formula & space group & system & method & remark & hydrolysis reaction energy ΔE for HCl generation [eV per H₂O] \\
\hline
NaGdCl4 & P-1 & - & r2SCAN+rVV10 & - & -0.09 \\
Cs2TaCl6 & Fm-3m & - & rev-vdW-DF2 & - & -0.69 \\
Pt2COCl4 & P-1 & anion: Cl & r2SCAN+D4 & - & -0.26 \\
Rb3GdCl6 (rubidium gadolinium chloride) & R-3c & - & r2SCAN+rVV10 & the crystal is unstable & 0.13 \\
Cs3Gd2Cl9 & P-3m1 & - & r2SCAN+rVV10 & the crystal is unstable & -0.23 \\
ordered Cs1.5K1.5GdCl6 & P1 & - & r2SCAN+rVV10 & the crystal is unstable & 0.05 \\
Cs2NaBiCl6 (cesium sodium bismuth chloride) & Fm-3m & anion: Cl, start: crystal & DFT (r2SCAN) & - & 1.21 \\
CsScCl3 (cesium scandium chloride) & P6_3/mmc & - & r2SCAN+rVV10 & - & -2.69 \\